As measured, GaSb (F-43m) has a Young's modulus of 85 GPa (polycrystal, 298 K). As measured, GaSb (zincblende, F-43m) has a shear modulus of 35.4 GPa (isotropic polycrystal average) and a Poisson's ratio of 0.31. According to PET-MAD-S 1.6 (machine-learned potential), GaSb in Fm-3m has a shear modulus (Hill average) of 22.44 GPa, a Young's modulus (Hill average) of 59.22 GPa, an elastic constant C11 of 135.2 GPa, an elastic constant C12 of 14.60 GPa, an elastic constant C44 of 9.88 GPa and a Poisson's ratio (Hill average) of 0.320. According to PET-OMAD-S (machine-learned potential), In3SiSn4 in Cmmm (remark: doubtful) has a shear modulus (Hill average) of 8.48 GPa, a Young's modulus (Hill average) of 24.06 GPa, a Poisson's ratio (Hill average) of 0.419, a longitudinal speed of sound in a polycrystal of 2.925 km/s, a transverse speed of sound in a polycrystal of 1.090 km/s and an elastic Debye temperature of 126.6 K.